Calculated properties

Q: What does HSE06 give for Se on O's site in monoclinic ZrO2 in P21/c (on the O site with 4 Zr neighbours at a mean 2.21 Å, net spin 1 μB at charge +5 and 0 μB at charge +4) (remark: it has rearranged away from the named sites; one charge is never the lowest (negative U); an unsure charge correction)?
A: The configuration-coordinate difference ΔQ between the q = +5 and q = +4 equilibrium geometries is 2.27 amu^½ Å and the max. atomic displacement, +5/+4 is 0.14 angstrom.

Q: What does HISS give for a Si dangling bond (backed by two Si and one O) near the interface of HfSiO4 on Si(001) (0.6 Å into the Si from interface 2, the lower (001) face of Si against HfSiO4, total charge 0, reaction: Si-Cl + H2O → Si-OH + HCl) (remark: one path at one site in one model; the molecule starts bonded to another atom; not checked against measurements)?
A: The reaction energy is 1.43 eV.

Task: estimate the HSE06 result for a hafnium dopant on a silicon site neighboring lithium in an interstitial position in quartz (silicon(IV) oxide) in No. 154 (charge 0, spin 1/2, about C2 symmetry, nucleus: Li with 4 O at 1.82 to 1.98 Å and 1 Si at 2.57 Å, part of the defect, 2.9 Å from the atom with the most spin) (remark: this charge is never the stable one).
Answer: a_iso(⁷Li) 9.69 MHz, ⁷Li dipolar hyperfine coupling T (A∥ = a_iso + 2T) 0.68 MHz, nuclear quadrupole coupling constant of lithium-7 -0.14 MHz, net unpaired spin inside the atomic Voronoi polyhedron 0.007 electrons and PAW-sphere s spin population of the atom 0.001 electrons

Task: estimate the optB88-vdW//rev-vdW-DF2 result for SiH₃Cl adsorbed on Ni/Si-terminated NiSi(111) precovered with 1.9 Me-amd per nm² (1.54 nm² cell, Me-amd: N,N'-dimethylacetamidinate) (remark: the same calculation in rev-vdW-DF2 missed its lab check on clean surfaces; an adsorbed state may be short-lived; the search may have missed a lower arrangement of the layer; the clean surface's cell may differ in width).
Answer: shift in adsorption energy vs. the clean surface (positive if weaker) -0.19 eV

Task: estimate the harmonic transition-state theory on r2SCAN+rVV10//rev-vdW-DF2 result for c-[CH(O)CHCHCH₂CHCH]* + O* → c-[CH(O)CHCHCHCHCH]* + OH* on Ir(100) (remark: the same calculation in rev-vdW-DF2 missed its lab check on barriers).
Answer: base-10 logarithm of the per-site forward rate constant in s⁻¹ at 200 °C and unit coverages 3.6, base-10 logarithm of the per-site forward rate constant in s⁻¹ at 300 °C and unit coverages 5.3, base-10 logarithm of the per-site forward rate constant in s⁻¹ at 400 °C and unit coverages 6.5 and 300 °C reverse rate constant per site at unit coverages, log10(k/s⁻¹) 0.4

Task: estimate the r2SCAN ΔSCF result for iridium in an interstitial position in 4H-carborundum in No. 186 (4H polytype, charge +1, atom: Ir with 3 C at 1.83 to 2.16 Å and 4 Si at 2.18 to 2.46 Å, part of the defect) (remark: such values missed their lab check, which had only other elements; the frozen core may make Ir's shifts too large).
Answer: Ir 4f binding energy minus that of iridium substituting for silicon in charge state +1 -0.97 eV, initial-state term of ΔEB(Ir 4f) (reference: Ir on the Si site, defect charge +1) -1.07 eV and final-state contribution to the Ir 4f core-level shift relative to Ir on the Si site in charge state +1 0.10 eV

Q: What does PBEsol (partly with r2SCAN force constants) + T-matrix give for a carbon dopant on a selenium site in zinc blende ZnSe (charge state -2) (remark: not checked against measurements; the defect's scattering is probably a little low; a charged defect's resonance can depend on the cell's size)?
A: The f_res,min from the phonon scattering phase shifts, sharp or broad resonance is 2.9 THz.

Task: estimate the DD-PBE0 on HSE06 geometries result for a nitrogen dopant on an oxygen site neighboring a nitrogen dopant on an oxygen site in ferroelectric orthorhombic hafnium(IV) oxide (charge +1, spin 1/2, on the O site with 3 Hf at a mean 2.10 Å and the O site with 3 Hf at a mean 2.10 Å, about C1 symmetry, nucleus: Hf with 6 O at 2.10 to 2.31 Å and 1 N at 2.17 Å, 3.04 Å from the atom with the most spin) (remark: the electron may be partly the host's own).
Answer: net unpaired spin inside the atomic Voronoi polyhedron 0.034 electrons

Task: estimate the PBEsol result for t-ZrO₂:Sc (P42/nmc) with 12.5% Sc on the cation sublattice and 3.12% charge-compensating V_O on the O sublattice (epitaxial constraint: polar phase (111), biaxial strain -2%, orientation of lowest energy for this phase, 1 SQS, Zr₂₈Sc₄O₆₂) (remark: the same calculation in r2SCAN+rVV10 missed its lab check).
Answer: energy relative to the antipolar Pbca film -31.9 meV per formula unit

Q: What does r2SCAN give for an O atom (bonded to 4 In; 3.18 Å from the defect) at an O vacancy (charge +2; the missing O was bonded to 4 In; nearest metals In at 2.2 Å, In at 2.2 Å, In at 2.4 Å, In at 2.4 Å and In at 3.0 Å) in amorphous In-Zn oxide (In:Zn = 5:1) (remark: such values missed their lab check; a learned potential made the glass)?
A: The ¹⁷O C_Q is 2.86 MHz and the electric field gradient asymmetry parameter is 0.84.

Task: estimate the HSE06 result for an iron dopant on a gallium site neighboring a gallium-site vacancy in α-gallium mononitride (most stable configuration of each charge state) (remark: the spin is unsure; not checked against measurements).
Answer: formation energy change ΔE_form at the VBM for defect charge +1 and a -1.5% hydrostatic change in cell volume 120 meV, formation energy change ΔE_form at the VBM for defect charge +1 and a +1.5% hydrostatic change in cell volume -133 meV, change in defect formation energy at -2% biaxial strain in the (001) plane for charge state +1, with the Fermi level at the VBM 247 meV, change in defect formation energy at +2% biaxial strain in the (001) plane for charge state +1, with the Fermi level at the VBM -246 meV, ΔE_form (-1% strain, uniaxial stress ∥ [100], q = +1, EF at VBM, most stable orientation) 77 meV and ΔE_form (+1% strain, uniaxial stress ∥ [100], q = +1, EF at VBM, most stable orientation) -31 meV

Q: What does RPBE//r2SCAN+rVV10 give for the removal of one surface atom as AuCl3(g) on initially clean Au(111) after adsorption of 4.6 Cl atoms per nm² (surface unit cell of 0.87 nm²) (remark: not checked against measurements; an upper bound)?
A: The removal energy of the most easily removed site found, with surface species providing any ligands is 1.76 eV.

Q: What does rev-vdW-DF2 give for an ordered monolayer of the phosphonic acid C6H7O3P (R-PO(OH)2 → RPO3H* + ½ H2, R = phenyl) on bare Ag(111) (3.47 molecules per nm², 1 per cell) (remark: this kind of calculation missed its lab check; such tilts were far too large)?
A: The off-normal tilt of the molecular chains is 28 °.

Q: What does harmonic transition-state theory on r2SCAN+rVV10//rev-vdW-DF2 give for the reaction AlI3* → AlI2* + I* on Al/Ni-terminated NiAl(110) precovered with 3.7 (Cp) per nm² (1.64 nm² cell) (remark: the same calculation in rev-vdW-DF2 missed its lab check on clean surfaces' barriers; an adsorbed state may be short-lived; it may split as it lands; the barrier may be too high, as the path starts above the reactants' lowest state; the saddle has no imaginary mode on a rigid slab; may be too fast, as any rise to the separated fragments isn't counted)?
A: The log10(k1/s⁻¹), forward step, T = 200 °C is -5.0, the log10(k1/s⁻¹), forward step, T = 300 °C is -1.9 and the log10(k1/s⁻¹), forward step, T = 400 °C is 0.2.

Task: estimate the DD-PBE0 on HSE06 geometries result for a nitrogen dopant on an oxygen site neighboring a zinc dopant on an aluminum site in alpha-aluminum(III) oxide (charge +1, spin 1/2, about C1 symmetry, nucleus: Al with 5 O at 1.86 to 1.96 Å and 1 N at 2.03 Å, 2.03 Å from the atom with the most spin) (remark: this charge is never the stable one; the isotropic part lacks core polarization).
Answer: isotropic ²⁷Al HFCC -20.7 MHz and axial part b of the aluminum-27 hyperfine interaction (A∥ = A_iso + 2b) 0.80 MHz

Task: estimate the HSE06 on r2SCAN geometries result for a Ga atom (bonded to 5 O at 1.84 to 2.31 Å) in amorphous multicomponent oxide with In, Ga and Zn cations in a mole ratio of 2:3:1 (pristine, quenched model 8) (remark: such values missed their lab check; a learned potential made the glass).
Answer: ⁷¹Ga C_Q -12.3 MHz

Task: estimate the DD-r2SCAN result for a substitutional sulfur atom neighboring a substitutional tin atom in α-germanium (most stable configuration of each charge state).
Answer: relaxation volume of the defect with charge +2, electron chemical potential at the VBM 14.5 Å^3, ΔV_rel (q = +2, EF = EC) 30.0 Å^3, linear strain dependence of the formation energy under in-plane biaxial tension on (001), defect charge +2, Fermi level pinned at the valence band edge -87 meV/%, minimum ∂E_form/∂ε over orientations, uniaxial tension along [110] with lateral relaxation, charge state +2, Fermi level at Ev -47 meV/% and formation energy change per unit tensile strain under [110] uniaxial stress, highest value over orientations, q = +2, EF at the valence band maximum -39 meV/%

Task: estimate the r2SCAN with half a core hole result for an O atom (neighbours Ga at 1.87 Å (which has 4 O), Ga at 1.89 Å (4 O), In at 2.11 Å (5 O); 2.23 Å from the defect) at an O vacancy (charge 0; the missing O was bonded to 3 Ga; nearest metals Ga at 1.5 Å, Ga at 1.6 Å, Ga at 2.3 Å, In at 3.1 Å and Ga at 3.4 Å) in amorphous oxide of In and Ga in the atomic ratio 1:5 (broadened by 1 eV, energy scale aligned to the experimental peak of ZnO) (remark: such values missed their lab check; a learned potential made the glass).
Answer: photon energy at which the O K-edge absorption cross section first reaches 0.25 Mb 532.11 eV, O K-edge XAS intensity-weighted average energy (IWAE, 528–548 eV) 539.10 eV, energy of the 1st of 3 peaks in the oxygen K-edge X-ray absorption spectrum 533.2 eV, hν at the 2nd of 3 O K-edge absorption maxima 536.5 eV and energy of the 3rd of 3 peaks in the O K-edge XAS spectrum 542.8 eV

Task: estimate the r2SCAN result for Co diffusion along the coincidence interface of Cu(001) with TiN(001) (lattices matched 13:9 by surface cells, in-plane rotation 33.7°, TiN lattice strained to fit by 1.5% and 1.5%) (remark: this method missed its lab check; an idealized interface).
Answer: energy of substitutional Co above the most favourable Co configuration there 0.00 eV and energy of the Co–vacancy complex on Cu sites above the most stable Co configuration there 0.29 eV

Q: What does rev-vdW-DF2//r2SCAN+rVV10 give for the etch reaction YF3(s) + 2 CO(g) → YF3(CO)2(g) of YF₃ bulk phase in Pnma (remark: only r2SCAN+rVV10 has a lab check's verdict)?
A: The overall reaction energy per removed atom is 3.16 eV.

Q: What does LAK on r2SCAN geometries give for an O atom (bonded to 3 Zn; 2.85 Å from the defect) at an O vacancy holding one H (charge +1; as H on metal; the missing O was bonded to 3 Zn; nearest metals Zn at 1.7 Å, Zn at 1.8 Å, Zn at 2.7 Å, Zn at 2.9 Å and Zn at 3.2 Å) in amorphous oxide of In and Zn in the atomic ratio 1:2 (remark: such values missed their lab check; a learned potential made the glass)?
A: The ¹⁷O C_Q is 5.07 MHz.

Task: estimate the CCSD(T)//ωB97X-D3(BJ) result for the silylation channel of the gas-phase CoCl₂ + SiH₂Cl₂ reaction leading to Co(SiHCl₂)Cl + HCl (remark: not checked against measurements; a ground state's spin is unsure; an atom bridges the metal and another atom in the product).
Answer: enthalpy change from reactants to products at 298 K 144.6 kJ/mol

Q: What does LDA on r2SCAN+rVV10 geometries give for ferroelectric orthorhombic (Pca2_1) Hf₀.₅Zr₀.₅O₂(111) sandwiched between short-circuited Rh(111) electrodes (6 cation planes thick, ordered alloy, fcc Rh strained to fit the film, abrupt single-domain model, polarization counted from cubic fluorite, with 1/2 O added and 1/2 H added for each outermost cation at its top interface, polarized toward the top interface) (remark: not checked against measurements)?
A: The internal electric field along the film normal (positive along the polarization) is 2.5 MV/cm.

Q: What does optB86b-vdW on r2SCAN geometries give for vacancy-mediated migration of potassium in copper dialuminide (CuAl₂) in No. 140 (at an Al lattice site with a paired Al vacancy, rich limits bounded by the pure elements or by spontaneously forming vacancies, no competing compounds included) (remark: the same calculation in r2SCAN missed its lab check; diffusion in real samples may be far faster)?
A: The diffusion activation energy at the equilibrium vacancy concentration under Cu-rich conditions is 1.64 eV and the diffusion activation energy at the equilibrium vacancy concentration under Al-rich conditions is 1.88 eV.

Task: estimate the ωB97X-D3(BJ) result for the product adduct in the gas-phase ligand-exchange reaction of InF₃ with SiH(CH₃)₃ to give InHF₂ and SiF(CH₃)₃ (S = 0).
Answer: d(In–F) for the bond broken by the reaction 2.27 angstrom, MBO(In–F) for the bond broken during the reaction 0.20, d(Si–H) for the bond broken by the reaction 4.75 angstrom, MBO(Si–H) for the bond broken during the reaction 0.00, In–H distance (bond formed in the reaction) 1.68 angstrom and Mayer bond order of the In–H bond formed in the reaction 0.97

Q: What does DD-r2SCAN give for a niobium dopant on a gallium site in zinc blende gallium monophosphide in No. 216 (most stable configuration of each charge state) (remark: the spin is unsure; not checked against measurements)?
A: The (0/−1) acceptor level above the valence band is 2.19 eV, the pressure derivative of the (0/-1) level position above the valence-band maximum is -8 meV/GPa and the pressure coefficient of EC − ε(0/-1) is -10 meV/GPa.

Task: estimate the rev-vdW-DF2 result for the band of the bend of CH bonded to two C and W (the lower in wavenumber of 2 such; 2 modes per cell) at the reacting site after the step RuCp2 → Ru(C5H5)* + C5H5* on bare W(110) surface (1.1 nm² supercell) (remark: not checked against measurements; the product may have lower forms).
Answer: surface-normal component of the infrared intensity per cell 0.1 km/mol

Q: What does LDA on r2SCAN+rVV10 geometries give for F_O at the 180° domain wall parallel to (21-30) in hexagonal wurtzite ZnO (IDB* model, kink interval 2½ cells, step mechanism: kink motion, charge: +1, wall area per defect: 89 Å²) (remark: not checked against measurements; uncorrected for its images' field, which can attract the wall)?
A: The E_bind (defect–wall, positive when attractive) is 0.157 eV and the energy difference between the two domains (absolute value) is 0.001 eV.

Task: estimate the PBE0-D3(BJ)/SMD//B3LYP-D4 result for Ge–Si bond cleavage in Ge(SiH₃)₂(OH)-SiH₃ (a cluster model of SiGe) by NH₂O⁻ in aqueous solution (1 M etchant, 3 more waters treated explicitly, associative channel) (remark: this method missed its lab check).
Answer: G(reactant complex) − G(separated reactants) at 25 °C -2.9 kJ/mol, free energy of TS1 (Ge–O formation with H transfer) relative to the isolated reactants at 25 °C 19.4 kJ/mol, ΔG for forming the first intermediate, an adduct, from the separate reactants at 25 °C 16.2 kJ/mol, ΔG(IM2) relative to isolated reactants (bond cleaved, new group on central atom, T = 25 °C) 80.8 kJ/mol, free energy of the H-transfer transition state TS3 relative to the isolated reactants at 25 °C 87.5 kJ/mol and G_rel of the product complex (25 °C, reference: infinitely separated reactants) 12.9 kJ/mol

Q: What does G0W0@ωB97X-D3(BJ)//ωB97X-D3(BJ) give for gaseous dmae (name: 2-dimethylaminoethoxyl radical) (remark: not checked against measurements)?
A: The EB of occupied level 13 (numbered from the HOMO, degenerate levels grouped) is 15.2 eV, the EB of occupied level 14 (numbered from the HOMO, degenerate levels grouped) is 15.8 eV, the EB of occupied level 15 (numbered from the HOMO, degenerate levels grouped) is 16.1 eV, the EB of occupied level 16 (numbered from the HOMO, degenerate levels grouped) is 16.5 eV, the EB of occupied level 17 (numbered from the HOMO, degenerate levels grouped) is 16.8 eV and the EB of occupied level 18 (numbered from the HOMO, degenerate levels grouped) is 19.2 eV.

Task: estimate the RPBE + harmonic transition-state theory on rescaled rev-vdW-DF2 geometries and vibrations result for H in-diffusion at the Si-terminated (011) surface of MnP-type RhSi (axes b < a < c, the most weakly bound atom of an adsorbed layer of 10.1 H atoms/nm² (8 per cell), with the others left on the surface, from its most stable site up to 2.15 Å deep to that 2.15 to 4.3 Å deep, no tunneling) (remark: not checked against measurements).
Answer: common logarithm of the first-order rate constant (s⁻¹) at 200 °C 7.7, common logarithm of the first-order rate constant (s⁻¹) at 300 °C 8.7 and common logarithm of the first-order rate constant (s⁻¹) at 400 °C 9.4

Q: What does RPBE-D3//r2SCAN+rVV10 give for bare m-WO₃(001) with adsorbed SiH₂Cl₂ (coverage 0.92 per nm², reacted: split into SiHCl2 (on O) and OH (with O from the surface, unbound), 1 Si-H bond opened) (remark: not checked against measurements; other products may be lower)?
A: The adsorption energy with surface reaction, referenced to the gas-phase molecule (exothermic negative) is -1.35 eV.